Simulation summary

According to r2SCAN+rVV10, a surface Ta atom (bonded to 5 O, and to N of the adsorbate; 3.8 Å below the adsorbate-free surface's top heavy atom) beside intact adsorbed aniline on amorphous Ta₂O₅ surface at a coverage of 4.7 OH per nm² (at a coverage of 0.79/nm²) (remark: one small patch, and a learned potential made the glass; the surface is metastable, as it has a lower form) has a length of the shortest tantalum–oxygen bond of 1.87 Å, a Ta-O bond length (max) of 2.00 Å and a Ta–N bond length to the adsorbate of 2.44 Å.